Calculated properties

| Compound | Symmetry | Case | Theory | Result |
|---|---|---|---|---|
| Bi1 La3 O1 | R3̄m, rhombohedral | - | BLYP | density of states within about 0.4 eV of the Fermi level 1.097 states/eV per atom |
| Al8 Co1 Ir1 Pt4 | C2/m, monoclinic | - | r2SCAN+rVV10 | density of states within about 0.4 eV of the Fermi level 0.173 states/eV per atom |
| Mo1 N6 Ta5 | P6̄, hexagonal | phosphorus-on-nitrogen substitution (P(N)), 16.7% P | HISS | density of states within about 0.4 eV of the Fermi level 0.199 states/eV per atom |
| Pt1 Rh3 | I4/mmm, tetragonal | - | DFT-PBEsol | density of states within about 0.4 eV of the Fermi level 1.477 states/eV per atom |
| ordered W₀.₅Mo₀.₅ | R3, rhombohedral | neutral molybdenum vacancy (V(Mo)) (12-fold site), 32-atom cell | r2SCAN-L | density of states within about 0.4 eV of the Fermi level 0.600 states/eV per atom |
| Au1 Fe2 Rh1 | P4/mmm, tetragonal | gallium-on-gold substitution (Ga(Au)), 1 in 8 | DFT-r2SCAN | density of states within about 0.4 eV of the Fermi level 0.623 states/eV per atom; spin polarisation near the Fermi level -59.79 %; net spin moment of the cell 56.84 μB; largest spin moment on one atom 3.266 μB |
| La3 Mg1 O1 | Pm3̄m, cubic | - | DFT-PBEsol | density of states within about 0.4 eV of the Fermi level 0.853 states/eV per atom |
| Al1 Cu1 Y1 | P31m, trigonal | lead-on-aluminum substitution (Pb(Al)), 1 in 9 | r2SCAN+SOC | density of states within about 0.4 eV of the Fermi level 0.501 states/eV per atom |